vdW-DF2 gives Ti₂Ge (I4/mcm) a ΔEf of -0.35 eV per atom.
r2SCAN0 gives In3AlAs3Sb (Pmm2) a calculated bandgap energy of 1.67 eV.